DFT results

Compound  Symmetry  System  Functional  Remark  Substitution energy [eV]
Hg3ZnTe4  P-43m  I substituting for Te, 1 in 16  PBEsol  doubtful  0.21
GeSb2S4  R3m  Pb substituting for Sb (site 1 of 2), 1 in 8  r²SCAN+rVV10  doubtful: it includes the strain energy of another functional's geometry  -0.76
GaAl2PAs2  Cm  Se dopant on a P site, 1 in 6  vdW-DF-cx  doubtful: it includes the strain energy of another functional's geometry  0.64
Ga6AsSb5  Cm  Al dopant on a Ga site (site 6 of 6), 1 in 18  TPSS  doubtful: it includes the strain energy of another functional's geometry  0.03
GeSb2Te4  R3m  Se dopant on a Te site (next to 3 Sb), 1 in 16  rev-vdW-DF2  -  -0.13
NiFeSb  R3m  Ag dopant on a Ni site, 1 in 8  r²SCAN+rVV10  doubtful: it includes the strain energy of another functional's geometry  1.88
Hf3Nb5N8  Pmm2  As dopant on a N site (site 2 of 4), 1 in 16  r2SCAN  doubtful: it includes the strain energy of another functional's geometry  5.45
PdNiSi  P31m  Ga substituting for Si (next to 3 Ni and 6 Pd), 1 in 9  PET-OMat-S (machine-learned potential)  -  0.30
TiSnS3Se  P3m1  In substituting for Ti (next to 3 S and 3 Se), 1 in 6  r²SCAN+D3(BJ)  -  3.15
Si4C3Ge  I-42m  N dopant on a C site (site 1 of 2), 1 in 12  rSCAN  doubtful: it includes the strain energy of another functional's geometry  -0.34
Ga4Al3Sb7  Cm  As dopant on a Sb site (site 1 of 7), 1 in 21  r²SCAN+D3(BJ)-ATM  doubtful: it includes the strain energy of another functional's geometry  -0.59
ordered In0.5Al0.5P0.5Sb0.375As0.125  R3m  Mg dopant on an In site (next to 3 P and 1 Sb), 1 in 8  PBE  -  -0.06
MnFeTi2O6  R3  Cu substituting for Mn, 1 in 4  r2SCAN  doubtful: it includes the strain energy of another functional's geometry  2.10
TiN  I4/mmm  S dopant on a N site, under -0.75% of biaxial strain in the (001) plane, 1 in 16  PBEsol  -  3.49
MgIn2S4  I4_1/amd  Sn dopant on an In site, 1 in 8  RPBE  doubtful: it includes the strain energy of another functional's geometry  0.93
Sb4AsPS4  Cm  Se substituting for S (site 4 of 4), 1 in 12  SevenNet-l3i5+D3(BJ) (machine-learned potential)  -  0.22